| formula | space group | system | functional | remark | result |
|---|---|---|---|---|---|
| ordered Hf0.5Zr0.5O2 | Pc, No. 7 | Ge on the Hf site, polar orthorhombic phase, Hf and Zr in alternate (001) planes, charge -1, spin 1/2, about C1 symmetry, nucleus: O with 1 Ge at 1.85 Å and 2 Zr at 2.06 to 2.21 Å, 1.85 Å from the atom with the most spin | r2SCAN on HSE06 geometries | this charge is never the stable one; in a test radical the isotropic part was over 25% off the all-electron value | isotropic hyperfine parameter a for ¹⁷O -23.5 MHz; anisotropic ¹⁷O hyperfine coupling constant b (A∥ = a + 2b) -7.13 MHz |
| bare (110)-oriented tantalum surface | - | ordered monolayer of the phosphonic acid C6H7O3P (R-PO(OH)2 → RPO3H* + ½ H2, R = phenyl), packing density 3.72 molecules/nm², 2 per supercell | r2SCAN+rVV10 on rev-vdW-DF2 geometries | not checked against measurements | ΔE_rxn per molecule (vs uncoated surface + gas, negative if favourable) -3.63 eV; work function of the unfunctionalized surface 5.00 eV |